Calculated properties

At the r2SCAN+D3(BJ) level, a (10-10) slab of MgY3N (R-3c) (film 7.9 angstroms in thickness) shows a density of states within about 0.2 eV of the Fermi energy of 0.823 states/eV per atom.

At the HSEsol level, a (100) slab of Cd2STe (Pmn21) (film 10.9 angstroms in thickness) shows a computed Eg (direct) of 2.179 eV.

According to r2SCAN meta-GGA, Y3RhPd2InSn2 (Amm2) has an atomic volume of 21.4 Å^3/atom.

According to HSE06 hybrid DFT, a neutral Cl vacancy (1-fold site) in a sheet of AgAuCl4 (36-atom cell) has an ionization potential (IP) of 7.61 eV.

At the GGA-PBEsol level, Ca2MgMoO6 (Fm-3m) shows an isotropic Poisson ratio (VRH) of 0.271, a polycrystalline P-wave velocity of 7.794 km/s, a polycrystalline transverse sound velocity of 4.369 km/s and a Debye characteristic temperature from elastic data of 638.3 K.

According to SCAN+rVV10, As substituting for Se (site 1 of 3) in Hg4Zn2Se3Te3 (Pm) (1 in 6) has a computed ε(lowest unoccupied) − ε(highest occupied) of 0.000 eV.

According to GGA-PBEsol, Fe5Al3 (Im-3m) has a density of states within about 0.4 eV of the Fermi energy of 1.024 states/eV per atom, a spin polarisation near the Fermi level of -28.32 % and a largest atomic spin magnetic moment of 2.151 μB.

According to GGA-PBEsol, a (0001) film of Pd3Cu (about 9 Å thick, with Mn for the outermost Cu) has a work function of 5.06 eV.

According to GGA-PBEsol, neutral O_i in Fe2ZrO5 (Cmcm) (calculated in a cell of 48 atoms) has a net spin magnetisation per cell of 0.000 μB and a largest atomic spin magnetic moment of 3.712 μB.

At the BEEF-vdW level, Y_Sr in SrLa2Ag (P4mm) (on 1 of 8 sublattice sites) (remark: doubtful: it includes the strain energy of another functional's geometry) shows a substitutional energy of 0.25 eV.

At the r2SCAN meta-GGA level, a (100) slab of Ir8Cu (I4/mmm) (film 16.2 angstroms in thickness) shows a ⟨dNN⟩ of 2.628 Å, a slab thickness between the outermost nuclei of 14.68 Å and a shortest interatomic contact of 2.566 Å.

At the r2SCAN meta-GGA level, a (110) slab of Zn2PAt (I-42d) (film 4.2 angstroms in thickness) shows an E_surf of 0.38 J/m2.

According to PET-OMAD-S (machine-learned potential), LiCuAg2Cl4 (I-42m) has a B0 of 35 GPa.

At the r2SCAN meta-GGA level, neutral Ir_i in Mg2IrInO6 (R3) (calculated in a cell of 40 atoms) (remark: not the ground state) shows a displacement d_max of the most displaced host atom of 0.519 Å.

At the r2SCAN+SOC level, Ga_Sn (next to 3 Si and 1 Sn) in Sn3GeSi12 (Cm) (on 1 of 9 sublattice sites) (remark: doubtful: it includes the strain energy of another functional's geometry) shows a substitutional energy of -0.68 eV.

According to r2SCAN meta-GGA, a (110) slab of Rb4GaI5 (I4) (film 15.9 angstroms in thickness) has an ionization potential (IP) of 4.73 eV.

According to r2SCAN meta-GGA, neutral Ti_Al in Ti5Ru4Al (P4/mmm) (40-atom supercell, elemental reference states) (remark: doubtful) has a formation energy E_f of 0.11 eV.

According to HSE06 hybrid DFT, a (110) slab of BaZn (~11 Å thick, outermost Ba replaced by La) has a density of states within about 0.2 eV of the Fermi energy of 0.577 states/eV per atom.

At the GGA-PBEsol level, Zr_V in MgCuVO4 (Cmcm) (on 1 of 4 sublattice sites) shows a net spin magnetisation per cell of 1 μB and a largest atomic spin magnetic moment of 0.221 μB.

According to HSE06 hybrid DFT, a neutral P-on-Ga antisite (site 4 of 5) in Ga5AlPSb5 (P1) (24-atom cell, from the pure elements) (remark: doubtful: it includes the strain energy of another functional's geometry) has a formation energy E_f of 2.29 eV.

According to DFT-LDA, a (110) slab of ScNi (Pm-3m) (film 8.8 angstroms in thickness) has an E_surf of 1.52 J/m2.

At the HSE06 hybrid DFT level, a (100) film of SrIn2Bi (about 10 Å thick (on the ordered crystal's own axes)) (remark: doubtful) shows a work function of 3.43 eV.

At the HSE06 hybrid DFT level, Li_Ga in CaZn3Ga (I4mm) (on 1 of 5 sublattice sites) shows a density of states within about 0.4 eV of the Fermi energy of 0.365 states/eV per atom.

At the r2SCAN meta-GGA level, Na_As in Cu3AsS4 (I-42m) (on 1 of 4 sublattice sites) shows a unit-cell edge length a of 5.257 Å, a cell length c of 10.69 Å, an average distance from the dopant site to its 4 nearest neighbors of 2.570 Å and a relative change in mean atomic volume of 1.979 %.